DFT results

formula; space group; functional; remark; formation energy [eV per atom]
SrPd2In; P63/mmc; WC; doubtful: it includes the strain energy of another functional's geometry; -0.63